Calculated properties

cesium cobalt selenide Cs7Co4Se8 (C2/c) by r2SCAN+rVV10 -> conduction-band effective mass along a 43 m₀, conduction-band effective mass along b 46 m₀
K2MoO2(P2O7) (C2/c) by DFT (r2SCAN) -> heat of formation -2.38 eV/atom
InAl2N3 (Cmc21) by DFT (r2SCAN) -> m_e* 0.28 m₀
NaAgCu2Se2 (P-3m1) by DFT (r2SCAN) -> ε_1 at 633 nm 9.3, absorptive part ε_2 of the complex permittivity for 633 nm light 2.6
BaLa3Ag4 (P4/mmm) by DFT (r2SCAN) -> Bader partial charge averaged over Ba sites 1.09 e, Bader partial charge averaged over La sites 1.33 e, Bader partial charge averaged over Ag sites -1.27 e
sodium thallium cobalt fluoride Na2Tl2CoF6 (C2/m) by r2SCAN+U -> number of electrons in occupied 2p states per F atom 5.7, centre of gravity of the occupied F 2p states with respect to the top of the valence band -3.53 eV
LiTlSnSe2 (C2/m) by r2SCAN+rVV10 shifted to the HSE06 gap -> refractive index extrapolated to infinite wavelength 3.08, electronic part of the relative permittivity (ε_el) 9.49, refractive index n (λ = 589 nm) 4.00, zero-frequency electronic birefringence Δn(0) 0.342, birefringence value (Δn) at λ = 589 nm 1.436, direct-transition absorption onset at α = 1 × 10⁴ cm⁻¹ 1.47 eV
CuCmOS (P4/nmm) by r2SCAN shifted to the HSE06 gap -> calculated optical absorption onset relative to E_g 0.06 eV, direct-transition absorption onset at α = 10 × 10⁴ cm⁻¹ 3.29 eV, α_direct at λ = 589 nm 0.00 per μm, photovoltaic efficiency limit of a 0.5 μm film from direct optical transitions 9.5 %
titanium chromium boride Ti2CrB6 (P6/mmm) by DFT (r2SCAN) -> shear modulus 244 GPa, elastic modulus (E) 552 GPa, ν 0.13, density 4.73 g cm⁻³, modulus of hydrostatic compression 245 GPa, elastic anisotropy index Aᵁ 0.17
La2RhGe2 (C2/m) by DFT (r2SCAN) -> ε_1 at 633 nm 5.0, absorptive part ε_2 of the complex permittivity for 633 nm light 16
intermetallic Sc4CoNi2 (R-3m) by DFT (r2SCAN) -> NN Sc–Ni separation 2.65 Å, NN Sc–Co separation 2.70 Å
Fe5ZnAl2 (I4/mmm) by DFT (r2SCAN) -> N(E_F) 0.79 per eV per atom
Zr6SnO2F22 (P6_3mc) by DFT (r2SCAN) -> hole effective mass m_h* in the (001) plane 15 m₀
intermetallic Pt2Zn3In2 (P6_3/mmc) by DFT (r2SCAN) -> number of electrons in occupied 5p states per In atom 2.3, centre of gravity of the occupied In 5p states with respect to the Fermi energy -3.57 eV
calcium nickel phosphide Ca3Ni2P3 (Cmcm) by DFT (r2SCAN) -> elastic modulus c44 53.7 GPa, elastic modulus c55 62.2 GPa, elastic modulus c66 39.9 GPa
intermetallic Nb2MnFe (Fm-3m) by DFT (r2SCAN) -> logarithmic volume derivative of the magnetic moment 2.25, modulus of hydrostatic compression 208 GPa